Simulation summary

molybdenum pentafluoride (C2/m) / HSEsol / total magnetic moment per atom 0.2 μ_B/atom
CsAuMnTe₂ (Cmme), spins up-up-down / DFT (LDA) / total magnetic moment per atom 0.3 μ_B/atom
MgMoF₆ (P-31c), +1.6% biaxial strain in the (0001) plane / DFT (r2SCAN) / total magnetic moment per atom 0.2 μ_B/atom
Fe₅CoNi (R3m) / TM / total magnetic moment per atom 1.1 μ_B/atom
TaTiCo6 (I4mm) / DFT (PBEsol) / total magnetic moment per atom 0.4 μ_B/atom
Pd₃Pt₂Fe₃ (R-3m), on the lattice of Co3Pt2Fe3 / DFT (PBEsol) / total magnetic moment per atom 1.2 μ_B/atom
LaMnGe (Pmmn), spins up-up-down-down / AM05 / total magnetic moment per atom 0.0 μ_B/atom
FeCo3Si2 (C2/m), at 7.5 GPa / DFT (r2SCAN) / total magnetic moment per atom 0.9 μ_B/atom
MnGaNO (Pca21) / hybrid DFT (HSE06) (remark: not the ground state) / total magnetic moment per atom 1.2 μ_B/atom
neptunium disilicide (C2/c), +4.5% biaxial strain in the (001) plane / PBEsol+SOC / total magnetic moment per atom 0.0 μ_B/atom
InMnVH₆ (P312) / DFT (r2SCAN) (remark: doubtful: the cell isn't fully relaxed) / total magnetic moment per atom 0.1 μ_B/atom
CoIn₄ (Im-3m) / hybrid DFT (HSE06) / total magnetic moment per atom 0.3 μ_B/atom
FeCl2F6 (R-3) / rev-vdW-DF2 / total magnetic moment per atom 0.2 μ_B/atom
Mn₂TiS₄ (Cm), +1.6% biaxial strain in the (001) plane / DFT (PBEsol) / total magnetic moment per atom 0.5 μ_B/atom
Hf₃V₂Se₉Te (P3m1) / DFT (r2SCAN) / total magnetic moment per atom 0.1 μ_B/atom
K₂VBr₆ (Fm-3m), spins alternating (001) planes / DFT (r2SCAN) / total magnetic moment per atom 0.0 μ_B/atom
RuIr₂Co₂ (P-3m1), spins parallel / DFT (PBEsol) / total magnetic moment per atom 0.6 μ_B/atom
C30H15IN9 (P1), at 1 GPa / HSE06+D3(BJ) (remark: doubtful: a missing or small moment may come from starting with too little spin, or none) / total magnetic moment per atom 0.0 μ_B/atom
TaFeTe₂ (P3m1), spins parallel / DFT (LDA) / total magnetic moment per atom 0.2 μ_B/atom
Y2Co4In3 (P-3m1) / DFT (PBEsol) / total magnetic moment per atom 0.3 μ_B/atom
WCo₄Al₅ (P4/mmm) / BEEF-vdW / total magnetic moment per atom 0.1 μ_B/atom
Cr₂Pt₉Cu (P4/mmm) / DFT (r2SCAN) / total magnetic moment per atom 0.5 μ_B/atom
Fe₅Ge (Cmmm) / DFT (PBEsol) (remark: doubtful: it relaxed to a cell whose proportions differ from the given one's by over 8%) / total magnetic moment per atom 1.5 μ_B/atom
VPt₂Al₄ (R-3m), +3% uniaxial strain along [1-100] / HISS (remark: not the ground state) / total magnetic moment per atom 0.0 μ_B/atom